First-principles data

r2SCAN+rVV10 predicts that BaAgSn3 (I4mm, no. 107) has a density of states within about 0.2 eV of the Fermi level of 0.238 states/eV per atom.
HSE06 gives Cu3WAs2 (P-4m2, no. 115) (on the lattice of CrCu3As2) a density of states within about 0.2 eV of the Fermi level of 0.191 states/eV per atom.
HSE06 predicts that Sc3NiCu2 (Cmmm, no. 65) (-3% biaxial strain in the (001) plane) has a density of states within about 0.2 eV of the Fermi level of 0.536 states/eV per atom and a mean in-plane stress, positive in tension of -4.746 GPa.
r2SCAN+SOC predicts that LuAl2Si2 (P-3m1, no. 164) (-0.8% biaxial strain in the (0001) plane) has a density of states within about 0.2 eV of the Fermi level of 0.289 states/eV per atom, an energy relative to the unstrained cell of 1.242 meV/atom and a mean in-plane stress, positive in tension of -1.387 GPa.